At the DFT-r2SCAN level, BaAgSiGe2 (I4mm, No. 107) shows a volume of 22.2 Å³ per atom.